When BaSrCuAsO (Pm, #6) is calculated with HSE, the mean separation ⟨d⟩ between barium and its 2 closest neighbors is 2.764 Å and the mean separation ⟨d⟩ between strontium and its 2 closest neighbors is 2.617 Å.